Formula & Space group & System & Functional & Remark & Result \\
\hline
amorphous In-Ga-Zn oxide (In:Ga:Zn = 4:1:1) & - & O atom (of a hydroxyl; neighbours In at 2.15 Å (which has 6 O), In at 2.16 Å (5 O); H at 0.978 Å; 0.98 Å from the defect) at interstitial H (charge -1; as a hydroxyl; nearest metals In at 2.6 Å, In at 2.7 Å, In at 2.8 Å, Zn at 3.2 Å and In at 3.2 Å) & LAK ΔSCF on r2SCAN geometries & a learned potential made the glass; it may ionize in a larger cell; metals trap two of the electrons, and in HSE06 such forms are almost never as stable as charge +1; without the cell's charged background, about 0.2 eV higher per unit of positive charge & ΔEB(O 1s) with respect to the pristine-film O average 1.44 eV \\
amorphous InGaZnO_x (In/Ga/Zn molar ratio 3/2/1) & - & O atom (neighbours Ga at 1.80 Å (which has 4 O), In at 2.15 Å (6 O), In at 2.22 Å (6 O); 2.6 Å from the defect) at an O vacancy (charge 0; the missing O was bonded to 1 In, 2 Ga and 1 Zn; nearest metals Ga at 1.8 Å, In at 1.8 Å, Zn at 2.5 Å, Ga at 2.5 Å and Ga at 3.5 Å) & r2SCAN ΔSCF & not checked against measurements; a learned potential made the glass & ΔEB(O 1s) with respect to the pristine-film O average 0.38 eV \\
amorphous InGaZnO_x (In/Ga/Zn molar ratio 2/3/1) & - & O atom (neighbours Ga at 1.83 Å (which has 4 O), Ga at 1.87 Å (4 O), In at 2.20 Å (6 O); 3.54 Å from the defect) at interstitial H (charge -1; as H on metal; nearest metals Zn at 1.6 Å, Zn at 1.8 Å, In at 2.6 Å, Ga at 3.1 Å and Ga at 3.4 Å) & r2SCAN ΔSCF & not checked against measurements; a learned potential made the glass; usually not the lowest form at this charge; includes a lasting rearrangement of the glass; without the cell's charged background, about 0.2 eV higher per unit of positive charge & ΔEB(O 1s) with respect to the pristine-film O average 0.38 eV \\
amorphous InGaZnO_x (In/Ga/Zn molar ratio 1/1/2) & - & O atom (neighbours Zn at 1.96 Å (which has 3 O), Ga at 2.03 Å (3 O), In at 2.13 Å (5 O), Zn at 2.19 Å (4 O); 2.96 Å from the defect) at an O vacancy (charge 0; the missing O was bonded to 2 In, 1 Ga and 1 Zn; nearest metals Ga at 1.6 Å, In at 1.9 Å, Zn at 2.3 Å, In at 2.7 Å and Ga at 3.0 Å) & HSE06 ΔSCF on r2SCAN geometries & not checked against measurements; a learned potential made the glass; includes a lasting rearrangement of the glass & ΔEB(O 1s) with respect to the pristine-film O average 0.10 eV \\
amorphous In-Ga-Zn oxide (In:Ga:Zn = 1:2:1) & - & O atom (neighbours Ga at 1.84 Å (which has 4 O), Zn at 1.93 Å (4 O), Zn at 1.96 Å (4 O)), defect-free, quenched sample 8 & r2SCAN ΔSCF & not checked against measurements; a learned potential made the glass & ΔEB(O 1s) with respect to the pristine-film O average 0.05 eV \\
In-Ga-O in the amorphous phase (In:Ga at. ratio 1:2) & - & O atom (of a hydroxyl; neighbours Ga at 1.81 Å (which has 4 O), Ga at 2.06 Å (4 O); H at 0.981 Å; 0.98 Å from the defect) at interstitial H (charge -1; as a hydroxyl; nearest metals Ga at 2.4 Å, Ga at 2.5 Å, Ga at 2.7 Å, Ga at 2.8 Å and In at 3.2 Å) & HSE06 ΔSCF on r2SCAN geometries & a learned potential made the glass; it may ionize in a larger cell; metals trap two of the electrons, and in HSE06 such forms are almost never as stable as charge +1; without the cell's charged background, about 0.2 eV higher per unit of positive charge & ΔEB(O 1s) with respect to the pristine-film O average 0.51 eV \\
A-La2O3 & - & H_i-Al_La complex, charge +1, atom: O with 5 La at 2.42 to 2.80 Å, 3.6 Å from the defect & PBEsol ΔSCF on r2SCAN geometries & such values missed their lab check & O 1s binding energy shift with respect to the corresponding site in the pristine bulk -0.13 eV; O 1s core-level shift with respect to the site-averaged pristine bulk value -0.39 eV \\
cubic Sc2O3 & - & Zr_Sc-N_O complex, charge 0, on the Sc site with 6 O at 2.08 to 2.16 Å, atom: O with 1 Zr at 2.09 Å and 3 Sc at 2.13 to 2.20 Å, 2.1 Å from the defect & HSE06 ΔSCF on r2SCAN geometries & such values missed their lab check & ΔEB(O 1s) relative to the perfect crystal 0.28 eV \\
amorphous InGaZnO_x (In/Ga/Zn molar ratio 2/1/2) & - & O atom (neighbours Zn at 2.00 Å (which has 4 O), Zn at 2.08 Å (6 O), In at 2.11 Å (5 O), In at 2.16 Å (5 O); 2.46 Å from the defect) at an O vacancy (charge +2; the missing O was bonded to 2 In and 1 Zn; nearest metals In at 2.3 Å, Zn at 2.6 Å, Zn at 2.8 Å, In at 2.9 Å and Zn at 3.2 Å) & HSE06 ΔSCF on r2SCAN geometries & not checked against measurements; a learned potential made the glass; without the cell's charged background, about 0.2 eV higher per unit of positive charge & ΔEB(O 1s) with respect to the pristine-film O average 0.23 eV \\
HfZrO4 & Pc & Ta on Hf's site next to interstitial O, polar orthorhombic phase, Hf and Zr in alternate (001) planes, charge +1, on the O site with 2 Zr at 2.04 to 2.16 Å and 1 Hf at 2.13 Å, atom: O with 1 O at 1.45 Å, 2 Zr at 2.10 to 2.14 Å and 1 Hf at 2.70 Å, part of the defect & PBEsol ΔSCF on r2SCAN geometries & such values missed their lab check & O 1s core-level shift with respect to the site-averaged pristine bulk value 2.31 eV \\
SiO2-on-silicon system with (110) substrate orientation & - & O atom (bonded to 2 Si at 1.62 to 1.68 Å with an angle of 140°; 2.7 Å from the defect's centre; 0.3 Å into the Si from the interface) at a Si vacancy (charge -2; 2.9 Å into the Si from the interface) in a stack & PBEsol ΔSCF on HSE06 geometries & atoms' shifts narrowly missed their lab check; one small model of the interface & O 1s BE shift vs. the same atom without the defect -0.56 eV; contribution of initial-state effects to the oxygen 1s XPS shift compared with the same atom without the defect -0.41 eV; final-state term of ΔEB(O 1s) relative to the same atom in the defect-free model -0.15 eV \\
monoclinic HfO2(010) between W(110) electrodes with 5.6 more O per nm² & - & O atom (bonded to 1 Hf at 2.06 Å and 3 W at 2.08 to 2.19 Å; 2.9 Å from the defect's centre; 1.3 Å outside the electrode's outer plane) at C on O's site (1.5 Å outside the electrode's outer plane) in a stack & r2SCAN ΔSCF & atoms' shifts narrowly missed their lab check; one small model of the interface; the shift's zero is unsure by a few tenths of an eV & O 1s CLS vs. the average BE 3–5.5 Å from the metal in defect-free m-HfO2(010) 0.42 eV \\
In-Zn-O in the amorphous phase (In:Zn at. ratio 1:2) & - & O atom (neighbours Zn at 1.96 Å (which has 4 O), Zn at 2.01 Å (4 O), Zn at 2.02 Å (4 O), In at 2.13 Å (5 O)), quenched structure 6, no defects & HSE06 ΔSCF on r2SCAN geometries & not checked against measurements; a learned potential made the glass & ΔEB(O 1s) with respect to the pristine-film O average 0.33 eV \\
Ga-Zn-O in the amorphous phase (Ga:Zn at. ratio 5:1) & - & O atom (neighbours Ga at 1.82 Å (which has 4 O), Zn at 1.95 Å (4 O), Ga at 2.01 Å (4 O); 2.88 Å from the defect) at an O vacancy (charge 0; the missing O was bonded to 3 Ga; nearest metals Ga at 1.5 Å, Ga at 1.5 Å, Ga at 2.0 Å, Ga at 3.2 Å and Zn at 3.3 Å) & r2SCAN ΔSCF & not checked against measurements; a learned potential made the glass & ΔEB(O 1s) with respect to the pristine-film O average -0.84 eV \\
a-Al2O3 on a-InGaZnO4 & - & O atom (bonded to 1 Ga at 1.83 Å, 1 Al at 1.86 Å and 1 Zn at 1.98 Å; 3.0 Å from the defect's centre; 0.8 Å into the amorphous InGaZnO4 from the interface) at a Ga vacancy with added 2 H (charge -1; 2.3 Å into the amorphous InGaZnO4 from the interface) in a stack & PBEsol ΔSCF on HSE06 geometries & atoms' shifts narrowly missed their lab check; one small model of the interface; includes a wider rearrangement of the stack; an unsure alignment; the passivant doesn't stay bonded at the defect & EB − ⟨EB⟩ for O 1s (average taken inside the amorphous InGaZnO4 without the defect) -0.14 eV; ΔE_init(O 1s) relative to the mean binding energy inside defect-free a-InGaZnO4 -0.71 eV; O 1s CLS, screening part (ref. mean line inside defect-free a-InGaZnO4) 0.57 eV \\
orthorhombic Hf0.5Zr0.5O2(100) on amorphous SiO2 & - & O atom (bonded to 1 Si at 1.61 Å, 1 Hf at 2.17 Å and 1 Zr at 2.35 Å; 4.1 Å from the defect's centre; 0.1 Å into the amorphous SiO2 from the interface) at an O vacancy (charge +2; 3.0 Å into the orthorhombic Hf0.5Zr0.5O2 from the interface) in a stack & r2SCAN ΔSCF on HSE06 geometries & atoms' shifts narrowly missed their lab check; one small model of the interface; the alloy is an ordered stand-in; includes this model's interface dipole & O 1s core-level binding energy shift, referenced to the mean line inside orthorhombic Hf0.5Zr0.5O2 without the defect 1.16 eV \\
In-Zn-O in the amorphous phase (In:Zn at. ratio 5:1) & - & O atom (neighbours In at 2.07 Å (which has 5 O), In at 2.10 Å (5 O), In at 2.12 Å (6 O), Zn at 2.19 Å (4 O)), quenched structure 4, no defects & HSE06 ΔSCF on r2SCAN geometries & not checked against measurements; a learned potential made the glass & ΔEB(O 1s) with respect to the pristine-film O average 0.44 eV \\
amorphous InGaZnO_x (In/Ga/Zn molar ratio 1/3/2) & - & O atom (of a hydroxyl; neighbours Ga at 1.83 Å (which has 4 O), Zn at 1.92 Å (4 O); H at 0.981 Å; 0.98 Å from the defect) at interstitial H (charge +1; as a hydroxyl; nearest metals Ga at 2.4 Å, Zn at 2.6 Å, Ga at 2.7 Å, Ga at 2.9 Å and Zn at 3.0 Å) & HSE06 ΔSCF on r2SCAN geometries & a learned potential made the glass; without the cell's charged background, about 0.2 eV higher per unit of positive charge & ΔEB(O 1s) with respect to the pristine-film O average 1.74 eV \\
hydroxylated α-cristobalite SiO2(101) (single silanols, 4.9 OH/nm²) & - & O atom (in C3H7O2V; bonded to C and V; accepting an H bond from O) of the adsorbed product of the step O-VO(OiPr)2* + H → O-VO(OiPr)* + iPrOH (earlier: VO(OiPr)3 binds at O-H and loses OiPr as iPrOH), adsorbate coverage of 0.61 per nm² & HSE06 ΔSCF on r2SCAN+rVV10 geometries & not checked against measurements; the product may have lower forms & core-level O 1s binding-energy shift (relative to O bonded to C and V in gaseous VO(OiPr)3) -0.41 eV \\
1L MoS2 covered by amorphous Al2O3 & - & O atom (bonded to 2 Al at 1.70 to 1.71 Å with an angle of 111°; 0.0 Å from the defect's centre; 1.6 Å into the amorphous Al2O3 from the interface) at an O dangling bond (backed by two Al) (charge -1; 1.6 Å into the amorphous Al2O3 from the interface) in a stack & PBEsol ΔSCF on HSE06+D3(BJ) geometries & atoms' shifts narrowly missed their lab check; one small model of the interface & EB − ⟨EB⟩ for O 1s (average taken inside the amorphous Al2O3 without the defect) -2.30 eV; ΔE_init(O 1s) relative to the mean binding energy inside defect-free a-Al2O3 -2.08 eV; O 1s CLS, screening part (ref. mean line inside defect-free a-Al2O3) -0.22 eV \\
In-Ga-O in the amorphous phase (In:Ga at. ratio 1:5) & - & O atom (neighbours Ga at 1.81 Å (which has 4 O), Ga at 1.85 Å (4 O), In at 2.18 Å (5 O); 3.27 Å from the defect) at an O vacancy holding one H (charge +1; as H on metal; the missing O was bonded to 1 In and 2 Ga; nearest metals Ga at 1.6 Å, In at 2.3 Å, Ga at 2.7 Å, Ga at 2.9 Å and Ga at 3.2 Å) & r2SCAN ΔSCF & not checked against measurements; a learned potential made the glass; includes a lasting rearrangement of the glass; without the cell's charged background, about 0.2 eV higher per unit of positive charge & ΔEB(O 1s) with respect to the pristine-film O average -0.28 eV \\
Al2O3-on-germanium system with (001) substrate orientation & - & O atom (bonded to 1 Al at 1.90 Å and 2 Ge at 1.90 to 1.91 Å; 4.2 Å from the defect's centre; 0.6 Å into the amorphous Al2O3 from the interface) at a Ge dangling bond (backed by three Ge) with N in place of the Ge (charge 0; 1.2 Å into the Ge from the interface) in a stack & HSE06 ΔSCF & atoms' shifts narrowly missed their lab check; one small model of the interface & O 1s BE shift vs. the same atom without the defect -0.03 eV \\
tetragonal GeO2 & - & point defect Os_Ge, charge +2, atom: O with 2 Ge at 1.90 to 1.97 Å and 1 Os at 1.92 Å, 1.9 Å from the defect & HSE06 ΔSCF on r2SCAN geometries & such values missed their lab check & ΔEB(O 1s) relative to the perfect crystal 0.93 eV \\
a-Al2O3 on a-SiO2 & - & O atom (bonded to 1 Si at 1.69 Å and 2 Al at 1.85 to 1.94 Å; 4.7 Å from the defect's centre; 0.8 Å into the amorphous Al2O3 from the interface) at an O vacancy (charge +1; spin moment 1 μB; 2.6 Å into the amorphous Al2O3 from the interface) in a stack & HSE06 ΔSCF & atoms' shifts narrowly missed their lab check; one small model of the interface; the mean of any spin-split line & EB − ⟨EB⟩ for O 1s (average taken inside the amorphous Al2O3 without the defect) 1.84 eV \\